Ge2Si3Sn3 [No. 160] by GFN1-xTB (tight binding) → average volume per atom 26.4 A^3/atom
In2Ga4SeS5, neutral Ga vacancy (site 3 of 4) in a sheet, 36-atom cell, from the pure elements by PBE+D3 (remark: doubtful: it includes the strain energy of another functional's geometry) → defect formation enthalpy ΔHf 2.64 eV
S4TaW [No. 8] by PBE+D3(BJ) → average layer spacing d_avg 5.917 angstrom
AlGaNP [No. 156], point defect Te_P (next to 1 Al and 3 Ga), under -1% of biaxial strain in the (0001) plane (on the ordered crystal's own axes), 1 in 8 by LDA → calculated E_gap (HOMO-LUMO) 0.000 eV
TaMoN2 [Pmm2] by r²SCAN → lattice parameter along the a axis 2.867 angstrom, unit cell dimension b 2.908 angstrom, unit-cell edge length c 5.029 angstrom
Al2Ga4N3P3 [No. 21] by PET-OMAD-S+D3(BJ) (machine-learned potential) → polycrystalline longitudinal sound velocity 6.935 km/s, transverse elastic wave velocity in the polycrystal 3.840 km/s, Debye characteristic temperature from elastic data 520.4 K
(010)-oriented O8TiVW2 surface [No. 65], 10.3 Å film by GGA-PBE (remark: doubtful) → mean nearest-neighbour distance 1.935 angstrom, film thickness t from the outermost nuclear positions 9.721 angstrom, separation of the closest pair of atoms 1.810 angstrom
HfS4Sn [No. 12], two-dimensional crystal, 1 layer by MACE-MPA-0 (machine-learned potential) (remark: doubtful: it includes the strain energy of another functional's geometry) → formation enthalpy -0.93 eV atom⁻¹